{"compound": "ordered K0.5Na0.5ZnAs", "space_group": "P-3m1, trigonal", "method": "r2SCAN+D3(BJ)", "remark": "doubtful: it includes the strain energy of another functional's geometry", "energy of formation [eV per atom]": -0.57}
{"compound": "Mg4CuAg2", "space_group": "R-3m, rhombohedral", "method": "GGA-PBEsol", "bulk modulus [GPa]": 59}
{"compound": "L12 Pt3Al", "method": "mBEEF", "density of states within about 0.2 eV of the Fermi level [states/eV per atom]": 0.571, "mean Fermi velocity [10⁵ m/s]": 4.064}
{"compound": "Al3BN2Sb2", "space_group": "Cm, monoclinic", "method": "PET-OMat-S (machine-learned potential)", "volume [Å³ per atom]": 16.3}
{"compound": "NbVF6", "space_group": "I4/mmm, tetragonal", "system": "+4.5% equibiaxial strain in (001), other strain components zero", "method": "r²SCAN", "highest zone-centre vibration of the computed cell [cm⁻¹]": 569.1, "largest spin moment on one atom [μB]": 2.333, "energy relative to the unstrained cell [meV/atom]": 44.60, "mean in-plane stress, positive in tension [GPa]": 8.465}
{"compound": "CsTaO3 (cesium metatantalate)", "space_group": "Cmmm, orthorhombic", "method": "HSE06+BSE", "refractive index at 589 nm with excitons": 2.360}
{"compound": "ordered W0.5Mo0.5Te2", "space_group": "R3m, rhombohedral", "method": "rVV10", "theoretical smallest direct gap [eV]": 0.860}
{"compound": "W8Al3B", "space_group": "P422, tetragonal", "method": "LAK", "remark": "doubtful: it includes the strain energy of another functional's geometry", "energy of mixing from W2B and W2Al in the I4/mcm structure [meV/atom]": 43.36}
{"compound": "ordered VSe1.25S0.75", "space_group": "Cm, monoclinic", "method": "rev-vdW-DF2", "density of states within about 0.4 eV of the Fermi level [states/eV per atom]": 0.630, "spin polarisation near the Fermi level [%]": 19.40, "largest spin moment on one atom [μB]": 0.913}
{"compound": "GaInS2", "space_group": "R3m", "method": "GGA-PBEsol", "lowest optical phonon at the zone centre (negative if imaginary) [cm⁻¹]": 44.13}
{"compound": "PbB2ZrS3O3", "space_group": "P1, triclinic", "method": "r²SCAN", "volume [Å³ per atom]": 17.3}
{"compound": "NbMo2Se2Te4", "space_group": "P-6m2, hexagonal", "method": "rVV10", "remark": "without LO-TO splitting", "top optical phonon [cm⁻¹]": 272}
{"compound": "ordered Y2Hf0.5Zr0.5N3", "space_group": "C2/m, monoclinic", "system": "-2.4% (001) biaxial strain", "method": "r²SCAN", "remark": "without LO-TO splitting", "top optical phonon [cm⁻¹]": 598}
{"compound": "Ag3NbSe4", "space_group": "P-43m, cubic", "method": "r²SCAN", "density [g/cm³]": 5.095, "mean distance to the nearest neighbour [Å]": 2.533, "lattice constant a [Å]": 6.203, "mean distance from the Nb site to its 4 nearest neighbours [Å]": 2.478}
{"compound": "Mg2BeHgS4", "space_group": "R3m, rhombohedral", "method": "LMBJ", "theoretical smallest direct gap [eV]": 2.167}
{"compound": "BaGaAlSe4", "space_group": "P4/nbm, tetragonal", "system": "-0.75% (001) biaxial strain", "method": "rVV10", "volume [Å³ per atom]": 29.2}
{"compound": "RuCo2NiSi8", "space_group": "P4/mmm, tetragonal", "system": "+3% equibiaxial strain in (001), other strain components zero", "method": "GGA-PBEsol", "resistivity at 300 K [μΩ cm]": 57.4}
{"compound": "Ra2AuInO4", "space_group": "P4/mmm, tetragonal", "system": "+0.75% (110) biaxial strain", "method": "mTASK", "theoretical smallest direct gap [eV]": 2.545}
{"compound": "CGe8Si3", "space_group": "P3m1, trigonal", "method": "GGA-PBEsol", "elastic constant C33 [GPa]": 200.2, "elastic constant C44 [GPa]": 42.50, "Poisson's ratio (Hill average)": 0.255, "Vickers hardness (empirical estimate) [GPa]": 7.172, "longitudinal speed of sound in a polycrystal [km/s]": 5.560, "transverse speed of sound in a polycrystal [km/s]": 3.190}
{"compound": "Cu2GeSe2Te", "space_group": "Imm2", "method": "GGA-PBEsol", "remark": "without LO-TO splitting", "top optical phonon [cm⁻¹]": 258}
{"compound": "HfGeSe4", "space_group": "I4_1/a, tetragonal", "system": "+2.4% uniaxial deformation along [100]", "method": "HSE12s", "theoretical band gap [eV]": 0.00}
{"compound": "SrHfF6", "space_group": "R-3m, rhombohedral", "method": "MS0", "mean electron mass [electron masses]": 0.92}
{"compound": "MgYAu4", "space_group": "F-43m, cubic", "method": "BEEF-vdW", "volume [Å³ per atom]": 21.0}
{"compound": "AlGe2Sb", "space_group": "I-42d, tetragonal", "system": "at the lattice parameters of GaGe2Sb", "method": "SCAN+rVV10", "theoretical band gap [eV]": 0.36}
{"compound": "ordered Ba0.5Sr2.5SiO5", "space_group": "Fmm2, orthorhombic", "system": "-1.2% (001) biaxial strain", "method": "r²SCAN", "static permittivity": 19.9}
{"compound": "Ti2HgCl4", "space_group": "C2/m, monoclinic", "system": "at 1.5 GPa", "method": "PET-OMAD-S+D3(BJ) (machine-learned potential)", "volume [Å³ per atom]": 20.9}
{"compound": "Ba2Cu", "space_group": "I4/mmm, tetragonal", "method": "LDA", "remark": "doubtful: it includes the strain energy of another functional's geometry", "energy of formation [eV per atom]": 0.08}
{"compound": "CaAuSi", "space_group": "P-6m2, hexagonal", "method": "GGA-PBEsol", "remark": "doubtful: it relaxed to a cell whose proportions differ from the given one's by over 8%", "resistivity times mean free path, ρλ (in the basal plane) [10⁻¹⁶ Ω m²]": 18.01, "resistivity times mean free path, ρλ (along c) [10⁻¹⁶ Ω m²]": 9.024}
{"compound": "TiAgB", "space_group": "Cmcm", "system": "+2.4% biaxial strain in the (100) plane", "method": "AM05", "theoretical band gap [eV]": 0.00}
{"compound": "Ca2SnO4", "space_group": "Pbam", "system": "+3% biaxial strain in the (001) plane, other dimensions held", "method": "rigid-ion Morse (force field)", "energy relative to the unstrained cell [meV/atom]": 20.33, "mean in-plane stress, positive in tension [GPa]": 7.502}
{"compound": "Pd3Sn", "space_group": "Pmmn, orthorhombic", "system": "at the lattice parameters of Cu3Sn", "method": "vdW-DF2", "remark": "doubtful: it relaxed to a cell whose proportions differ from the given one's by over 8%", "density of states within about 0.2 eV of the Fermi level [states/eV per atom]": 0.380}
{"compound": "NbCu2Pt", "space_group": "P4/mmm, tetragonal", "method": "GGA-PBEsol", "lowest optical phonon at the zone centre (negative if imaginary) [cm⁻¹]": 82.07}